Crystal & Symmetry & System & Theory & Remark & Result \\
\hline
FeBiO4 & I4_1/a, no. 88 & - & DFT (LDA) & - & density of states within about 0.4 eV of the Fermi level 0.328 states/eV per atom; spin polarisation near the Fermi level 78.79 %; largest spin moment on one atom 2.561 μB \\
ScMn2Al5 & I4/mmm & +1.6% biaxial strain in the (001) plane & TM & - & density of states within about 0.4 eV of the Fermi level 0.461 states/eV per atom; largest spin moment on one atom 2.598 μB \\
Ga2SbPAs2 & P3m1, no. 156 & same cell size and shape as Ga2AlPAs2 & r²SCAN+D4 & - & density of states within about 0.4 eV of the Fermi level 0.218 states/eV per atom \\
SrLaAgZn & Pm & Pm order with 50% unlike pairs & DFT-PBEsol & - & density of states within about 0.4 eV of the Fermi level 0.898 states/eV per atom; energy relative to the Amm2 order -10.12 meV/atom \\
CaMnRuSi2 & I-4m2, no. 119 & uud spin arrangement & DFT-r2SCAN & - & density of states within about 0.4 eV of the Fermi level 0.532 states/eV per atom; spin polarisation near the Fermi level -4.33 %; largest spin moment on one atom 3.034 μB \\
CoNi5S8 & F-43m, no. 216 & - & DFT (LDA) & - & density of states within about 0.4 eV of the Fermi level 0.595 states/eV per atom \\
MgIr2S6 & Cmmm, no. 65 & - & DFT-PBEsol & - & density of states within about 0.4 eV of the Fermi level 0.736 states/eV per atom \\
Ti3ZrBi2P2 & P-3m1, no. 164 & P3m1 configuration, 4% heteroatomic pairs & r²SCAN+SOC & doubtful: a label or description may not fit the structure that was computed & density of states within about 0.4 eV of the Fermi level 0.492 states/eV per atom \\
MnNi5Cu6 & Immm, no. 71 & - & r²SCAN+rVV10 & - & density of states within about 0.4 eV of the Fermi level 0.857 states/eV per atom; spin polarisation near the Fermi level -44.57 %; largest spin moment on one atom 3.850 μB \\
Fe2PdPtTe8 & C2/m, no. 12 & under biaxial strain of +2% in the (001) plane & DFT-PBEsol & - & density of states within about 0.4 eV of the Fermi level 0.736 states/eV per atom; spin polarisation near the Fermi level -40.16 %; largest spin moment on one atom 1.043 μB; energy relative to the unstrained cell 4.668 meV/atom; mean in-plane stress, positive in tension 1.635 GPa \\
MgZr6Al & Amm2, no. 38 & - & DFT-PBEsol & - & density of states within about 0.4 eV of the Fermi level 0.907 states/eV per atom; energy relative to the P4/mmm order -1.979 meV/atom \\
MnP-type PdSn & - & - & AM05 & - & density of states within about 0.4 eV of the Fermi level 0.258 states/eV per atom \\
Zr2ScFe2Cu & I4mm, no. 107 & under biaxial strain of +2.4% in the (110) plane & GAM & - & density of states within about 0.4 eV of the Fermi level 0.840 states/eV per atom \\
NbB & Pnma & - & DFT-r2SCAN & - & density of states within about 0.4 eV of the Fermi level 0.220 states/eV per atom; shear modulus (Hill average) 208.6 GPa; Young's modulus (Hill average) 498.6 GPa; Poisson's ratio (Hill average) 0.195; longitudinal speed of sound in a polycrystal 8.553 km/s; transverse speed of sound in a polycrystal 5.264 km/s \\
Ni8AuInSn2 & P3m1 & at 4 GPa & DFT-HSE06 & - & density of states within about 0.4 eV of the Fermi level 0.423 states/eV per atom \\
LaCuSb & P6_3/mmc, no. 194 & - & DFT-PBEsol & - & density of states within about 0.4 eV of the Fermi level 0.244 states/eV per atom; shear modulus (Hill average) 47.86 GPa; Young's modulus (Hill average) 119.0 GPa; elastic constant C11 146.3 GPa; elastic constant C12 45.75 GPa; elastic constant C13 54.58 GPa \\